amorphous GaZnO_x (Ga/Zn = 1/1), Zn atom (bonded to 4 O at 1.87 to 2.08 Å), defect-free quenched configuration #3 | LAK on r2SCAN geometries (remark: such values missed their lab check; a learned potential made the glass) | ⁶⁷Zn quadrupolar coupling constant C_Q -22.6 MHz